DFT results

Task: estimate the HSE06 result for an Al vacancy in the near-interface region of Si₃N₄ on polar-face Al₀.₂₅Ga₀.₇₅N (1.4 Å into the Al₀.₂₅Ga₀.₇₅N from interface 2 (N-face (000-1) Al₀.₂₅Ga₀.₇₅N against Si₃N₄), site bonded to 4 N) (remark: one site in one model; a metastable level; includes a wider rearrangement of the stack; this method missed its lab check).
Answer: +3/+2 trap level above the Al₀.₂₅Ga₀.₇₅N valence band edge 1.35 eV, CTL (+3/+2) depth below the Al₀.₂₅Ga₀.₇₅N CBM 2.37 eV, ε(+3/+2) − E_VBM, a-Si₃N₄ 0.88 eV, depth of the (+3/+2) defect level below the conduction band edge of amorphous Si₃N₄ 3.57 eV, +2/+1 trap level above the Al₀.₂₅Ga₀.₇₅N valence band edge 1.23 eV and CTL (+2/+1) depth below the Al₀.₂₅Ga₀.₇₅N CBM 2.49 eV